| Crystal | Symmetry | Functional | Modulus of elasticity in shear [GPa] | Young's modulus [GPa] |
|---|---|---|---|---|
| MgRhIr2O8 | Immm | r²SCAN | 95 | 250 |